| Crystal | Space group | System | Method | Remark | Result |
|---|---|---|---|---|---|
| 2H-molybdenum(IV) selenide | - | titanium interstitial (Ti_i), with the pure elements as reservoirs | r2SCAN+rVV10 with HSE06 band edges | a lower state may be missing; not checked against measurements | defect formation energy with EF halfway between the VBM and CBM 1.05 eV; equilibrium charge state for a mid-gap Fermi level 2 e |
| Ti2CN | I41/amd | Ge on C's site, an ordered alloy | DFT-r2SCAN | - | Bader charge on Ge -1.11 e; μ(Ge) 0 Bohr magnetons; relaxation volume 12.7 Å³; minimum Ge-Ti distance 2.32 Å |
| RuCp2 adsorbed on Ru(0001) precovered with 10.1 O per nm² | - | 1.59 nm² cell | rev-vdW-DF2 | - | total net Bader charge summed over the adsorbate atoms 0.35 e |
| baddeleyite-type hafnium(IV) oxide | - | silicon-for-hafnium substitution adjacent to a titanium-for-hafnium substitution (Si_Hf–Ti_Hf), charge +1, spin 1/2, about C1 symmetry, nucleus: Ti with 6 O at 1.81 to 2.28 Å, part of the defect, 3.16 Å from the atom with the most spin | DFT-HSE06 | a lower, rearranged state exists | spin density integrated over the atom's Voronoi cell 0.000 electrons; atomic d spin population ρd (PAW sphere) -0.001 electrons |
| C interstitial at the asymmetric Σ27 (1 -4 1)/(-11 -4 5) grain boundary in fcc Ir (35.4° misorientation) | - | site ranked 2 of 148 from the most stable by a learned potential, 1.06 solute atoms per nm² | RPBE | not checked against measurements | ΔE_seg (reference: solute at its most stable site in bulk Ir, negative = favourable) -2.21 eV |
| amorphous SiO2 with 4.1 OH/nm² | - | band of the rock of CH3 bonded to C (2 modes per cell) at the reacting site after the step O-H* + SiMe3(NEt2) → O-SiMe2(NEt2)* + CH4, 1.5 nm² cell | rev-vdW-DF2 | not checked against measurements; one small patch, and a learned potential made the glass; the product may have lower forms | infrared intensity per cell for polarization perpendicular to the surface 15 km/mol |
| zinc-blende gallium monoarsenide | - | nitrogen-for-arsenic substitution adjacent to an arsenic vacancy (N_As–V_As), net spin 1 μB at charge 0 and 0 μB at charge -1, in a metastable form at charge 0 | DFT-HSE06 | one charge is never the lowest (negative U) | (0/-) defect level above the top of the valence band 0.68 eV; (0/-) defect level below the bottom of the conduction band 0.67 eV |
| Si(CH3)(CHCH2)* → SiCH3* + CH2CH* on the Al/Cu-terminated θ-CuAl2(101) surface | - | - | RPBE//rev-vdW-DF2 | not checked against measurements; the surface itself rearranges | ΔE of reaction with adsorbates at infinite separation -0.32 eV |
| alpha-germanium | - | substitutional nitrogen dopant adjacent to a substitutional nitrogen dopant (N_Ge–N_Ge), at the measured lattice, charge 0, D3d symmetry | DFT-HSE06 | the cell may be too small | N–Ge separation averaged over 3 neighbours of the defect's other nitrogen atom (64-site supercell, single-k-point sampling) 1.931 Å; mean separation of one of the defect's two nitrogen atoms from 3 neighbouring germanium atoms in a cell of 64 lattice sites sampled at one k-point 1.931 Å |
| the reaction Al(CH3CH(CH2)CH3)3I* + Cu* → Al(CH3CH(CH2)CH3)2I* + Cu(CH3CH(CH2)CH3)* on Al/Cu-terminated η2-CuAl(001) (axes b < c < a) | - | - | RPBE//rev-vdW-DF2 | this method puts whole depositions too far uphill | ΔE of reaction with adsorbates at infinite separation -0.63 eV |
| H_O in the TiN(001)/a-ZrO2/TiN(001) stack with 5.2 excess O per nm² | - | 1.9 Å from the electrode's outer plane at interface 1, at a site bonded to 1 Ti + 2 Zr, 8.6×10¹³ per cm² | DFT-PBEsol | one site in one model | Bader electrons gained by the electrode from the defect 0.36; Bader charge on H -0.57 e |
| H-terminated Si(100)-(2×1) (one H per dimer atom) | - | band of the bend of CH bonded to two C and Hf (mixed with the C-C stretch of CH bonded to two C and Hf; the highest in wavenumber of 6 such; one mode per cell) at the reacting site after the step Si-H* + Hf(MeCp)2Me(OMe) → Si-Hf(MeCp)2(OMe)* + CH4, 1.2 nm² cell | DFT-PBEsol | not checked against measurements; the product may have lower forms | infrared intensity per cell for polarization perpendicular to the surface 0.1 km/mol |